{"formula": "C_i near the SiO2/4H-SiC(1-100) interface", "case": "1.0 Å into the amorphous SiO2 from interface 2, bonded to 1 C + 3 Si at charge +2, bonded to 1 C + 2 Si at charge -2", "xc": "hybrid DFT (HSE06)", "remark": "one site in one model; one charge is only metastable; includes a wider rearrangement of the stack; the defect moves or rebonds away from this site; not converged with the cell's size; this method missed its lab check; includes rebonding", "vertical -1 → 0 trap level referenced to the VBM of 4H-SiC [eV]": 1.93, "E_relax after vertical transition (-1 → 0) [eV]": 2.04, "offset ΔQ of the potential energy minima in the configuration coordinate diagram, 0/-1 [amu^½ Å]": 12.4}